Simulation summary

formula, space group, method, Mg3CdZn2S6–Mg3CdZn2Te6 mixing energy (R3m endmembers as reference) [meV/atom]
Zn4Cd2Mg6Te9S3, Pm, MACE-MPA-0 (machine-learned potential), 57.04